DFT results

Q: What does DFT (PBEsol) give for a (112̄0)-oriented lithium gallium telluride surface (R3m) (4.3 Å thick film)?
A: The conduction band minimum below the vacuum level is 3.72 eV.

Task: estimate the LAK result for the (101) surface of Na4SSe (P4/mmm) (15.3 Å film).
Answer: conduction band minimum below the vacuum level 1.40 eV

Task: estimate the DFT (PBEsol) result for the (100) surface of InGa2Sb3 (Imm2) (8.8 Å film).
Answer: conduction band minimum below the vacuum level 3.98 eV

Task: estimate the PBE+D3(BJ) result for a 2D sheet of CdI2-type magnesium iodide (P3̄m1) (3-layer).
Answer: conduction band minimum below the vacuum level 2.73 eV

Q: What does DFT (PBE) give for the (11-20) surface of GaAlO3 (R3c) (9.8 Å film)?
A: The conduction band minimum below the vacuum level is 4.87 eV.

Q: What does AM05 give for a (0 0 1)-oriented silicon surface (H-passivated thin film, t = 15.0 Å) (remark: doubtful)?
A: The conduction band minimum below the vacuum level is 4.25 eV.

Q: What does DFT (PBEsol) give for a (1 0 0)-oriented Li₄AgCl₅ surface (I4/mmm) (3.7 Å thick film)?
A: The conduction band minimum below the vacuum level is 2.66 eV.

Task: estimate the DFT (PBEsol) result for a (0 0 1)-oriented NaCl-type potassium hydride surface (16.8 Å thick film) (remark: doubtful: the cell, or its vacuum, may be too small for this result).
Answer: conduction band minimum below the vacuum level 0.71 eV

Q: What does DFT (PBEsol) give for a 2D sheet of boron nitride (P6̄m2) (3-layer)?
A: The conduction band minimum below the vacuum level is 1.55 eV.
Measurements on BN (cubic, F-43m) find an electron affinity of -0.3 eV.

Q: What does DFT (PBEsol) give for a (1 0 0)-oriented Li₂PbGeS₄ surface (I4̄2m) (16.2 Å thick film)?
A: The conduction band minimum below the vacuum level is 4.29 eV.

Q: What does DFT-LDA give for a (112̄0)-oriented IGZO surface (R3m) (6.6 Å thick film)?
A: The conduction band minimum below the vacuum level is 4.97 eV.

Task: estimate the DFT (PBEsol) result for a (0 0 1)-oriented MgHf₂O₅ surface (Cmcm) (15.5 Å thick film).
Answer: conduction band minimum below the vacuum level 1.75 eV